Crystal & Case & Functional & Remark & Length of the shortest bond between central Mo and ligand C [angstrom] & Longest Mo–C distance from the central atom to a ligand [angstrom] & Cp-Mo-allyl angle [degrees] \\
\hline
gaseous MoCp(allyl)⁺ & quartet, cation of: (allyl)(cyclopentadienyl)molybdenum & ωB97X-D3(BJ) & a ground state's spin is unsure & 2.241 & 2.336 & 153 \\